First-principles data

Within HSE06, monoclinic Cd₂Hg₂ZnSe₄S (#8) is found to have an energy of mixing from Cd2Hg2ZnS5 and Cd2Hg2ZnSe5 in the Cm structure of 4.719 meV/atom. Cd2Hg2ZnSe3S2 (Cm) was studied in TM (remark: doubtful: it includes the strain energy of another functional's geometry), where its energy of mixing from Cd2Hg2ZnS5 and Cd2Hg2ZnSe5 in the Cm structure equals 2.134 meV/atom.